Calculated properties

DFT-r2SCAN run on Ir3Zn (I4/mmm) finished: energy above competing phases = 41 meV/atom, states at Fermi level = 0.50 per eV per atom
DFT-r2SCAN run on Os3IrB4 (P-6m2) finished: energy above competing phases = 18 meV/atom, states at Fermi level = 0.24 per eV per atom
DFT-r2SCAN run on NaYO2 (R-3m) finished: energy above competing phases = 10 meV/atom
DFT-r2SCAN run on monoclinic ScY2O3Br3 (C2/m) finished: energy above competing phases = 15 meV/atom
DFT-r2SCAN run on Na2MoO4 (Fddd) finished: energy above competing phases = 37 meV/atom
DFT-r2SCAN run on Rh6SiAsP (I4mm) finished: energy above competing phases = 7 meV/atom, states at Fermi level = 0.42 per eV per atom
HSE06+D3 run on monoclinic Hg3PbNa2Cl12 (C2/m) finished: energy above competing phases = 37 meV/atom
DFT-r2SCAN run on rhombohedral In2Nb2C (R-3m) finished: energy above competing phases = 0 meV/atom, states at Fermi level = 0.42 per eV per atom
r2SCAN+rVV10 run on triclinic NiBeF6 (P-1) finished: energy above competing phases = 21 meV/atom
r2SCAN+rVV10 run on SnRu6Mo12Se24 (P-1) finished: energy above competing phases = 47 meV/atom, states at Fermi level = 0.26 per eV per atom
DFT-r2SCAN run on Pr3Pd6Ga2 (Im-3m) finished: energy above competing phases = 28 meV/atom, states at Fermi level = 0.67 per eV per atom
DFT-r2SCAN run on Al2(SeO3)3 (P63/m) finished: energy above competing phases = -12 meV/atom
DFT-r2SCAN run on monoclinic Li2TeO4 (P2/c) finished: energy above competing phases = 6 meV/atom
r2SCAN+rVV10 run on tetragonal Al2CdSe4 (I-42m) finished: energy above competing phases = 20 meV/atom
r2SCAN+rVV10 run on tetragonal Tl3CsCl4 (I4mm) finished: energy above competing phases = 20 meV/atom
DFT-r2SCAN run on orthorhombic SnLuBaS (Cmcm) finished: energy above competing phases = 78 meV/atom, states at Fermi level = 0.32 per eV per atom
DFT-r2SCAN run on ZnGa7Te8 (R3m) finished: energy above competing phases = 52 meV/atom, states at Fermi level = 0.20 per eV per atom
DFT-r2SCAN run on tetragonal Os2BaSi2 (I4/mmm) finished: energy above competing phases = 77 meV/atom, states at Fermi level = 0.39 per eV per atom
DFT-r2SCAN run on orthorhombic VMgKO4 (Pnma) finished: energy above competing phases = 87 meV/atom
DFT-r2SCAN run on rhombohedral AlYO3 (R-3c) finished: energy above competing phases = 26 meV/atom
r2SCAN+rVV10 run on LiCu3SiS4 (Pnma) finished: energy above competing phases = 47 meV/atom
DFT-r2SCAN run on hexagonal Al4HoPr (P6/mmm) finished: energy above competing phases = 28 meV/atom
r2SCAN+rVV10 run on Cd (P-3m1) finished: energy above competing phases = 9 meV/atom
DFT-r2SCAN run on tetragonal ThLaN2 (I41/amd) finished: energy above competing phases = 25 meV/atom, states at Fermi level = 0.31 per eV per atom